Task: estimate the HSE06 result for Ce2ZrO6 in P-3m1.
Answer: theoretical E_gap 3.30 eV

Task: estimate the revPBE+D3(BJ) result for ordered Cd0.5Zn0.5Se (11-20) in R3m (film thickness 8.4 Å).
Answer: conduction band minimum below the vacuum level 3.92 eV

Task: estimate the PBEsol result for a neutral Nb vacancy in Ta2NbN3 in P-6 (36-atom cell).
Answer: average outward displacement of the defect's nearest neighbors 0.056 Å and largest host-atom relaxation distance 0.091 Å

Task: estimate the LDA result for the point defect B_N (next to 2 Nb and 4 Ti) in Ti2Nb2CN3 in I4/mmm (substituted fraction x = 1/12).
Answer: DOS within ~0.4 eV of EF 0.399 states/eV per atom

Task: estimate the PBE+D3(BJ) result for corundum-type Ga2O3 (0001) (film thickness 6.8 Å).
Answer: ionization potential 7.39 eV

Q: What does PET-OMat-S (machine-learned potential) give for the point defect V_Hf⁰ in HfTa2NbC4 in C2/m (32-site supercell, all Δμ = 0 relative to the elemental phases)?
A: The formation enthalpy is 5.11 eV.

Q: What does LDA give for the point defect V_Sb⁰ in In2AlAs2Sb in Imm2 (30-site supercell, all Δμ = 0 relative to the elemental phases) (remark: doubtful: it includes the strain energy of another functional's geometry)?
A: The formation enthalpy is 2.78 eV.

Task: estimate the PBEsol result for ordered InAs0.6Sb0.4 (11-20) in R3m (film thickness 6.6 Å).
Answer: mean nearest-neighbor separation 2.670 Å, slab thickness between the outermost nuclei 5.217 Å and smallest interatomic separation 2.614 Å

Q: What does HSE06 give for an atomically thin sheet of ordered Sn0.5Ge1.5PbSe3 (remark: doubtful: it includes the strain energy of another functional's geometry)?
A: The mixing enthalpy ΔH_mix with respect to SnGeSe2 and PbGeSe2 in the same 2D structure is -0.284 meV atom⁻¹.

Task: estimate the PBEsol result for Zr substituting for Ti (site 3 of 3) in TiCu in Amm2 (16.7% Zr).
Answer: DOS within ~0.4 eV of EF 0.996 states/eV per atom

Q: What does PET-OMat-S+D3(BJ) (machine-learned potential) give for ordered GaTe0.5Se0.5 in P3m1?
A: The K0 is 28 GPa.

Task: estimate the PBE+D4 result for an atomically thin sheet of AlCl3 in C2/m (2L).
Answer: conduction band minimum below the vacuum level 2.65 eV

Task: estimate the HSE06 result for MnHgSeTe in P3m1 (remark: not the ground state).
Answer: theoretical E_gap 0.00 eV

Q: What does r²SCAN give for ordered Hf0.5Ti0.5O2 (001) in C2/m (film thickness 6.5 Å)?
A: The ionization potential is 6.98 eV.

Q: What does PBEsol give for the point defect V_Pb⁰ in PbSi2C3 in P63mc (supercell of 36 atoms) (remark: doubtful: the moment doesn't fit the electron count, so bands are partly filled on this k-mesh)?
A: The net spin magnetisation per cell is 0.880 Bohr magnetons and the maximum spin magnetic moment on a single atom is 0.201 Bohr magnetons.

Q: What does PET-OMAD-S+D3(BJ) (machine-learned potential) give for SiSSe in Pc?
A: The volume is 21.9 Å³/atom.